Simulation summary

the reaction NbF5(g) + Si2Cl6(g) + 11/2 H2(g) → NbSi2(s) + 6 HCl(g) + 5 HF(g) was studied in r2SCAN+rVV10//rev-vdW-DF2 (remark: this method missed its lab check, putting depositions too far uphill), where its reaction energy (electronic) equals 7.86 eV, its thermodynamic driving force as ΔG of reaction at 200 °C, each gas at 1 bar equals 5.68 eV, its thermodynamic driving force as ΔG of reaction at 300 °C, each gas at 1 bar equals 5.17 eV and its thermodynamic driving force as ΔG of reaction at 400 °C, each gas at 1 bar equals 4.67 eV.

the reaction MoHCp(CO)3(g) + 5 H2O(g) → Mo(s) + 8 CO(g) + 8 H2(g) was studied in r2SCAN+rVV10//rev-vdW-DF2 (remark: this method missed its lab check, putting depositions too far uphill), where its reaction energy (electronic) equals 11.66 eV, its thermodynamic driving force as ΔG of reaction at 200 °C, each gas at 1 bar equals 3.46 eV, its thermodynamic driving force as ΔG of reaction at 300 °C, each gas at 1 bar equals 2.12 eV and its thermodynamic driving force as ΔG of reaction at 400 °C, each gas at 1 bar equals 0.77 eV.

the reaction TaCp(CO)4(g) + 4 SiH2I2(g) → TaSi2(s) + 2 SiI4(g) + 5/2 C2H4(g) + 4 CO(g) + 3/2 H2(g) was studied in rev-vdW-DF2 (remark: this method missed its lab check, putting depositions too far uphill), where its reaction energy (electronic) equals 2.14 eV, its thermodynamic driving force as ΔG of reaction at 200 °C, each gas at 1 bar equals -0.93 eV, its thermodynamic driving force as ΔG of reaction at 300 °C, each gas at 1 bar equals -1.57 eV and its thermodynamic driving force as ΔG of reaction at 400 °C, each gas at 1 bar equals -2.20 eV.

Within r2SCAN+rVV10//rev-vdW-DF2, the reaction Ru(tmm)(CO)3(g) + SiH3CH3(g) → RuSi(s) + 5/3 CH3CCH(g) + 3 CO(g) + 8/3 H2(g) (tmm: trimethylenemethane) (remark: this method missed its lab check, putting depositions too far uphill) is found to have a reaction energy (electronic) of 4.76 eV, a thermodynamic driving force as ΔG of reaction at 200 °C, each gas at 1 bar of 0.67 eV, a thermodynamic driving force as ΔG of reaction at 300 °C, each gas at 1 bar of -0.07 eV and a thermodynamic driving force as ΔG of reaction at 400 °C, each gas at 1 bar of -0.81 eV.

Within optB88-vdW//rev-vdW-DF2, the reaction 16 TiAl(s) + Al(CH3)3(g) → 17/2 TiAl2(s) + 9/2 TiH2(s) + 3 TiC(s) (remark: this method missed its lab check, putting depositions too far uphill) is found to have a reaction energy (electronic) of -9.55 eV, a thermodynamic driving force as ΔG of reaction at 200 °C, each gas at 1 bar of -8.13 eV, a thermodynamic driving force as ΔG of reaction at 300 °C, each gas at 1 bar of -7.73 eV and a thermodynamic driving force as ΔG of reaction at 400 °C, each gas at 1 bar of -7.33 eV.

Within rev-vdW-DF2, the deposition of PtSi(s) from Pt(PF₃)₄(g) and 1/2 Si₂H₆(g), releasing 4 PF₃(g) and 3/2 H₂(g) (remark: this method missed its lab check, putting depositions too far uphill) is found to have a reaction energy (electronic) of 0.10 eV, a thermodynamic driving force as ΔG of reaction at 200 °C, each gas at 1 bar of -2.94 eV, a thermodynamic driving force as ΔG of reaction at 300 °C, each gas at 1 bar of -3.51 eV and a thermodynamic driving force as ΔG of reaction at 400 °C, each gas at 1 bar of -4.07 eV.

the reaction Ni(CH2CHCH2)2(g) + 3 AlH(CH3)2(g) → NiAl3(s) + 6 C2H2(g) + 19/2 H2(g) was studied in r2SCAN+rVV10//rev-vdW-DF2 (remark: this method missed its lab check, putting depositions too far uphill), where its reaction energy (electronic) equals 13.89 eV, its thermodynamic driving force as ΔG of reaction at 200 °C, each gas at 1 bar equals 5.80 eV, its thermodynamic driving force as ΔG of reaction at 300 °C, each gas at 1 bar equals 4.46 eV and its thermodynamic driving force as ΔG of reaction at 400 °C, each gas at 1 bar equals 3.10 eV.

the reaction Zn(C2H5)2(g) + 1/2 [RhCl(CO)2]2(g) → Rh(s) + Zn(C2H5)Cl(g) + 1/2 C2H4(g) + 1/2 C2H6(g) + 2 CO(g) was studied in optB88-vdW//rev-vdW-DF2 (remark: this method missed its lab check, putting depositions too far uphill), where its reaction energy (electronic) equals 0.63 eV, its thermodynamic driving force as ΔG of reaction at 200 °C, each gas at 1 bar equals -1.18 eV, its thermodynamic driving force as ΔG of reaction at 300 °C, each gas at 1 bar equals -1.52 eV and its thermodynamic driving force as ΔG of reaction at 400 °C, each gas at 1 bar equals -1.86 eV.

the reaction Rh(acac)3(g) + Al(CH3CH(CH2)CH3)3(g) → RhAl(s) + 3 CH2CCH2(g) + 6 C2H4(g) + 6 CO(g) + 6 H2(g) (acac: acetylacetonate) was studied in optB88-vdW//rev-vdW-DF2 (remark: this method missed its lab check, putting depositions too far uphill), where its reaction energy (electronic) equals 17.76 eV, its thermodynamic driving force as ΔG of reaction at 200 °C, each gas at 1 bar equals 1.65 eV, its thermodynamic driving force as ΔG of reaction at 300 °C, each gas at 1 bar equals -1.20 eV and its thermodynamic driving force as ΔG of reaction at 400 °C, each gas at 1 bar equals -4.04 eV.

Within r2SCAN+rVV10//rev-vdW-DF2, the reaction WOCl4(g) + 5 SiH4(g) → WSi2(s) + 2 SiCl2(g) + SiO(g) + 10 H2(g) (remark: this method missed its lab check, putting depositions too far uphill) is found to have a reaction energy (electronic) of 1.78 eV, a thermodynamic driving force as ΔG of reaction at 200 °C, each gas at 1 bar of -2.62 eV, a thermodynamic driving force as ΔG of reaction at 300 °C, each gas at 1 bar of -3.44 eV and a thermodynamic driving force as ΔG of reaction at 400 °C, each gas at 1 bar of -4.29 eV.

Within r2SCAN+rVV10//rev-vdW-DF2, the reaction 6/13 Al3Ta(s) + Al(CH3)2Cl(g) → 0.5128 Al4C3(s) + 1/3 AlCl3(s) + 6/13 TaC(s) + 3 H2(g) (remark: this method missed its lab check, putting depositions too far uphill) is found to have a reaction energy (electronic) of -0.22 eV, a thermodynamic driving force as ΔG of reaction at 200 °C, each gas at 1 bar of -1.31 eV, a thermodynamic driving force as ΔG of reaction at 300 °C, each gas at 1 bar of -1.43 eV and a thermodynamic driving force as ΔG of reaction at 400 °C, each gas at 1 bar of -1.56 eV.

the reaction IrH(PF3)4(g) + Al(C2H5)3(g) → IrAl(s) + 4 PF3(g) + 3 C2H4(g) + 2 H2(g) was studied in RPBE//rev-vdW-DF2 (remark: this method missed its lab check, putting depositions too far uphill), where its reaction energy (electronic) equals 2.20 eV, its thermodynamic driving force as ΔG of reaction at 200 °C, each gas at 1 bar equals -3.19 eV, its thermodynamic driving force as ΔG of reaction at 300 °C, each gas at 1 bar equals -4.16 eV and its thermodynamic driving force as ΔG of reaction at 400 °C, each gas at 1 bar equals -5.12 eV.

the reaction 3 MoH2Cp2(g) + 2 Si2Cl6(g) → Mo3Si(s) + 3 SiCl4(g) + 6 CpH(g) was studied in optB88-vdW//rev-vdW-DF2 (remark: this method missed its lab check, putting depositions too far uphill), where its reaction energy (electronic) equals -0.64 eV, its thermodynamic driving force as ΔG of reaction at 200 °C, each gas at 1 bar equals -3.55 eV, its thermodynamic driving force as ΔG of reaction at 300 °C, each gas at 1 bar equals -4.18 eV and its thermodynamic driving force as ΔG of reaction at 400 °C, each gas at 1 bar equals -4.79 eV.

Within RPBE//rev-vdW-DF2, the reaction Ru(tmm)(CO)3(g) + 11 H2O(g) → Ru(s) + 7 CO2(g) + 14 H2(g) (tmm: trimethylenemethane) (remark: this method missed its lab check, putting depositions too far uphill) is found to have a reaction energy (electronic) of 3.33 eV, a thermodynamic driving force as ΔG of reaction at 200 °C, each gas at 1 bar of -3.52 eV, a thermodynamic driving force as ΔG of reaction at 300 °C, each gas at 1 bar of -4.44 eV and a thermodynamic driving force as ΔG of reaction at 400 °C, each gas at 1 bar of -5.40 eV.

the reaction Ni(tmeda)Cl2(g) + 3 SiH2Cl2(g) → NiSi2(s) + tmeda(g) + SiCl2(g) + 6 HCl(g) (tmeda: tetramethylethylenediamine) was studied in r2SCAN+rVV10//rev-vdW-DF2 (remark: this method missed its lab check, putting depositions too far uphill), where its reaction energy (electronic) equals 5.05 eV, its thermodynamic driving force as ΔG of reaction at 200 °C, each gas at 1 bar equals 2.16 eV, its thermodynamic driving force as ΔG of reaction at 300 °C, each gas at 1 bar equals 1.61 eV and its thermodynamic driving force as ΔG of reaction at 400 °C, each gas at 1 bar equals 1.06 eV.

the reaction Ir(CH2CHCH2)3(g) + 3/2 chd(g) → Ir(s) + 3/2 C6H6(g) + 3 CH3CHCH2(g) (chd: 1,3-cyclohexadiene) was studied in r2SCAN+rVV10//rev-vdW-DF2 (remark: this method missed its lab check, putting depositions too far uphill), where its reaction energy (electronic) equals -2.51 eV, its thermodynamic driving force as ΔG of reaction at 200 °C, each gas at 1 bar equals -4.31 eV, its thermodynamic driving force as ΔG of reaction at 300 °C, each gas at 1 bar equals -4.66 eV and its thermodynamic driving force as ΔG of reaction at 400 °C, each gas at 1 bar equals -5.01 eV.

the reaction W(s) + WCl6(g) → 2 WCl3(s) was studied in RPBE//rev-vdW-DF2 (remark: this method missed its lab check, putting depositions too far uphill), where its reaction energy (electronic) equals 0.65 eV, its thermodynamic driving force as ΔG of reaction at 200 °C, each gas at 1 bar equals 1.61 eV, its thermodynamic driving force as ΔG of reaction at 300 °C, each gas at 1 bar equals 1.80 eV and its thermodynamic driving force as ΔG of reaction at 400 °C, each gas at 1 bar equals 1.98 eV.

Within rev-vdW-DF2, the reaction 5 Al(C2H5)3(g) + TiBr4(g) → TiAl(s) + 4 Al(C2H5)2Br(g) + 7/2 C2H4(g) + 7/2 C2H6(g) (remark: this method missed its lab check, putting depositions too far uphill) is found to have a reaction energy (electronic) of -0.32 eV, a thermodynamic driving force as ΔG of reaction at 200 °C, each gas at 1 bar of -3.43 eV, a thermodynamic driving force as ΔG of reaction at 300 °C, each gas at 1 bar of -4.04 eV and a thermodynamic driving force as ΔG of reaction at 400 °C, each gas at 1 bar of -4.64 eV.

Within r2SCAN+rVV10//rev-vdW-DF2, the reaction 2 RuCl4(g) + 7/3 Si3H8(g) → Ru2Si3(s) + 4 SiCl2(g) + 28/3 H2(g) (remark: this method missed its lab check, putting depositions too far uphill) is found to have a reaction energy (electronic) of -7.48 eV, a thermodynamic driving force as ΔG of reaction at 200 °C, each gas at 1 bar of -12.71 eV, a thermodynamic driving force as ΔG of reaction at 300 °C, each gas at 1 bar of -13.68 eV and a thermodynamic driving force as ΔG of reaction at 400 °C, each gas at 1 bar of -14.66 eV.

Within r2SCAN+rVV10//rev-vdW-DF2, the reaction MoF6(g) + 7 SiH3Cl(g) → MoSi2(s) + 3/2 SiF4(g) + 7/2 SiCl2(g) + 21/2 H2(g) (remark: this method missed its lab check, putting depositions too far uphill) is found to have a reaction energy (electronic) of -2.77 eV, a thermodynamic driving force as ΔG of reaction at 200 °C, each gas at 1 bar of -7.29 eV, a thermodynamic driving force as ΔG of reaction at 300 °C, each gas at 1 bar of -8.12 eV and a thermodynamic driving force as ΔG of reaction at 400 °C, each gas at 1 bar of -8.97 eV.

the reaction 27 Mo(s) + Mo(PhMe)2(g) → 14 Mo2C(s) + 8 H2(g) was studied in rev-vdW-DF2 (remark: this method missed its lab check, putting depositions too far uphill), where its reaction energy (electronic) equals -8.53 eV, its thermodynamic driving force as ΔG of reaction at 200 °C, each gas at 1 bar equals -14.46 eV, its thermodynamic driving force as ΔG of reaction at 300 °C, each gas at 1 bar equals -15.25 eV and its thermodynamic driving force as ΔG of reaction at 400 °C, each gas at 1 bar equals -16.10 eV.

the reaction Co(tmeda)Cl2(g) + 3 Si2Cl6(g) → CoSi(s) + tmeda(g) + 5 SiCl4(g) (tmeda: tetramethylethylenediamine) was studied in r2SCAN+rVV10//rev-vdW-DF2 (remark: this method missed its lab check, putting depositions too far uphill), where its reaction energy (electronic) equals -1.58 eV, its thermodynamic driving force as ΔG of reaction at 200 °C, each gas at 1 bar equals -2.74 eV, its thermodynamic driving force as ΔG of reaction at 300 °C, each gas at 1 bar equals -2.94 eV and its thermodynamic driving force as ΔG of reaction at 400 °C, each gas at 1 bar equals -3.13 eV.

the reaction 1/2 [ScCl3]2(g) + 9 Al(CH3)2Cl(g) → Al3Sc(s) + 6 Al(CH3)Cl2(g) + 12 CH3(g) was studied in r2SCAN+rVV10//rev-vdW-DF2 (remark: this method missed its lab check, putting depositions too far uphill), where its reaction energy (electronic) equals 20.46 eV, its thermodynamic driving force as ΔG of reaction at 200 °C, each gas at 1 bar equals 14.38 eV, its thermodynamic driving force as ΔG of reaction at 300 °C, each gas at 1 bar equals 13.34 eV and its thermodynamic driving force as ΔG of reaction at 400 °C, each gas at 1 bar equals 12.30 eV.

Within RPBE//rev-vdW-DF2, the reaction Co(EtCp)2(g) + Al(CH3)3(g) → CoAl(s) + 31/14 cyclo[C(CHCH3)CHCHCHCH](g) + 23/14 H2(g) + 3/2 CH4(g) (remark: this method missed its lab check, putting depositions too far uphill) is found to have a reaction energy (electronic) of 0.22 eV, a thermodynamic driving force as ΔG of reaction at 200 °C, each gas at 1 bar of -2.02 eV, a thermodynamic driving force as ΔG of reaction at 300 °C, each gas at 1 bar of -2.41 eV and a thermodynamic driving force as ΔG of reaction at 400 °C, each gas at 1 bar of -2.80 eV.